According to r2SCAN, the (001) surface of Ni3In2Sb2 (C2/m) (9.9 Å film) has a DOS within ~0.2 eV of EF of 0.420 states/eV per atom.